DFT results

| formula | method | d_min(adatom–Al) at the saddle point of the lowest-energy hopping path [Å] | transition-state height above the clean surface's topmost atom, for the lowest-barrier hop [Å] | adatom spin moment magnitude (Hirshfeld) at the lowest-barrier hopping saddle point [Bohr magnetons] |
|---|---|---|---|---|
| Hf/Al(100) (single adatom) | r²SCAN+rVV10 | 2.53 | 1.35 | 0.00 |